When the rubidium bismuth oxide Rb3BiO4 in P2/c, monoclinic is calculated with DFT-r2SCAN, the volume is 19.5 Å³ per atom. When the cobalt palladium boride CoPd12B6 in R-3, rhombohedral is calculated with DFT-r2SCAN, the volume is 12.8 Å³ per atom.